{"compound": "NiCl2(10-14)", "system": "top Ni atom (originally bonded to 5 Cl) carrying 1 PEt3, 1.44 nm² cell", "method": "r²SCAN+rVV10", "Bader charge q of the nickel atom [e]": 0.99, "total Bader charge of the ligands [e]": 0.29, "Δz(Ni), outward positive [Å]": 0.33, "shortest bond distance from the Ni atom to the surface [Å]": 2.37, "number of surface bonds retained by the Ni atom": 5}